- Ga₉Ag₂Mg₃ (C2/m), Pb atom occupying an Ag lattice site, sublattice concentration 1/4: HSE06 electronic density of states near the Fermi level (within about 0.4 eV) 0.299 states/eV per atom
- Chevrel-phase Mo₆YSe₈, neutral Mo-on-Se antisite defect (next to 4 Mo), 30-atom supercell: GGA-PBEsol electronic density of states near the Fermi level (within about 0.4 eV) 0.193 states/eV per atom